Formula & Space group & System & Functional & Remark & Surface formation energy [J/m2] \\
\hline
BaSrZnTeO$_{6}$ & F-43m & (210)-oriented surface & r2SCAN meta-GGA & - & 1.20 \\
Mg$_{2}$Zn$_{11}$ & Pm-3 & (100)-oriented surface & r2SCAN meta-GGA & - & 0.93 \\
RhSi$_{2}$O(PO$_{4}$)$_{3}$ & P321 & (10-11)-oriented surface & r2SCAN meta-GGA & may be polar & 1.26 \\
Nb$_{4}$ZnSi & P4/mcc & (102)-oriented surface & r2SCAN meta-GGA & - & 2.52 \\